[vdW-DF3-opt2] cubic Ni6Y2B (space group Fm-3m, cubic), (1 1 1) facet, 8.9-Å-thick slab (remark: doubtful: it includes the strain energy of another functional's geometry): surface energy = 1.56 J/m²
[HSE06] tetragonal Sn3In (space group I4/mmm, tetragonal), (1 0 0) facet, 4.7-Å-thick slab (remark: doubtful: it includes the strain energy of another functional's geometry): surface energy = 0.28 J/m²